Calculated properties

Au (Fm-3m), free-standing 1.19 nm thick (111) film, 5 atomic layers, with 6.8 H atoms/nm² adsorbed in an ordered layer on the top face; r²SCAN (remark: this method missed its lab check on elements' work functions; the adsorbed layer is unstable against desorbing as molecules); (Φ_top + Φ_bottom)/2: 5.09 eV
InP (F-43m), ordered alloy with C on 1 of 8 P sites, neutral In8P7C cell of symmetry F-43m, in shear on (111) along [11-2], other stresses relaxed; GGA-PBEsol; shear stress (true) at 1.4% applied shear strain: 0.29 GPa; shear stress (true) at 3.5% applied shear strain: 0.72 GPa; shear stress (true) at 7% applied shear strain: 1.37 GPa; shear stress (true) at 10.5% applied shear strain: 1.95 GPa; shear stress (true) at 14% applied shear strain: 2.46 GPa; shear stress (true) at 17.5% applied shear strain: 2.88 GPa
a-Ga-Zn-O (cation ratio Ga:Zn = 2:1), O atom (bonded to 3 Ga; 3.61 Å from the defect) at an O vacancy with two H 3.4 and 5.8 Å away (charge +2; as one H on metal and a hydroxyl; the missing O was bonded to 2 Ga and 1 Zn; the metals nearest to the vacant site are Ga at 1.7 Å, Ga at 2.0 Å, Zn at 2.2 Å, Ga at 3.3 Å and Zn at 3.4 Å); LAK on r2SCAN geometries (remark: such values missed their lab check; a learned potential made the glass; includes a lasting rearrangement of the glass); C_Q (e²qQ/h) of ¹⁷O: 4.31 MHz
gaseous SnCl(NH2)2, name: diamidochlorotin; G0W0@ωB97X-D3(BJ)//ωB97X-D3(BJ) (remark: not checked against measurements); vertical ionization energy from occupied level 13 (counted from the HOMO, degenerate levels as one): 16.4 eV; vertical ionization energy from occupied level 14 (counted from the HOMO, degenerate levels as one): 16.5 eV; vertical ionization energy from occupied level 15 (counted from the HOMO, degenerate levels as one): 24.2 eV; vertical ionization energy from occupied level 16 (counted from the HOMO, degenerate levels as one): 26.3 eV; vertical ionization energy from occupied level 17 (counted from the HOMO, degenerate levels as one): 26.7 eV
aqueous cleavage of the Ge-Si bond of Ge(OH)2-Si on an edge of a ten-atom cage cut from silicon and capped with H, as on a (100) face, with Si elsewhere (a cluster model of SiGe) by OH⁻, 3 further explicit waters, etchant at 1 mol/L, associative path; LC-ωPBE-D3(BJ)/SMD//B3LYP-D4 (remark: this method missed its lab check); ΔG of the reactant complex vs. separated reactants (25 °C): 2.1 kJ/mol; ΔG_TS1 relative to the sum of the isolated reactants (Ge–O bond making, T = 25 °C): 38.3 kJ/mol; ΔG of the first intermediate (adduct) vs. separated reactants at 25 °C: 32.3 kJ/mol; ΔG of the second intermediate vs. separated reactants (bond broken, new group bound to the center, 25 °C): 59.7 kJ/mol; relative Gibbs energy of the third transition state (hydrogen transfer, 25 °C, separated reactants = 0): 83.1 kJ/mol; G(product complex) − G(separated reactants) at 25 °C: 11.8 kJ/mol
F-terminated β-Ga2O3(010) (11.6 F/nm²), reaction Ga(en)* + 3 F* → Ga vacancy + GaF3(en)(g) (en = ethylenediamine) at a top Ga atom (originally bonded to 3 F and 2 O), 1.37 nm² cell; HSE06-D3(BJ)//r2SCAN+rVV10 (remark: not checked against measurements; the surface is metastable, as it has a lower form); E_des(etch product): 5.56 eV
β-Si3N4(0001) with 6.0 NH2 and 6.0 NH per nm², band of the Si-N stretch of NH2 bonded to Hf and Si (the higher in wavenumber of 2 such; one mode per cell) at the reacting site before the step N-HfCl2(NH2)* + NH3 → N-HfCl(NH2)2* + HCl (earlier: HfCl4 binds at N-H and loses Cl as HCl, then NH3 replaces the grafted group's Cl with NH2, releasing HCl), 1.5 nm² cell; r2SCAN+rVV10 (remark: not checked against measurements); infrared band strength per cell for out-of-plane polarisation: 65 km/mol
reaction 1/2 [Al(CH3)2Cl]2(g) + 1/3 [CuCl]3(g) → Cu(s) + Al(CH3)Cl2(g) + CH3(g); CCSD(T) with measured sublimation enthalpies; 298 K reaction enthalpy: 1.40 eV